- clean (110)-oriented GaAs surface, C atom (bonded to 2 O and C) of intact adsorbed acetic acid, at a coverage of 0.74/nm²: r2SCAN on r2SCAN+rVV10 geometries Bader charge of C (ground state) 1.58 e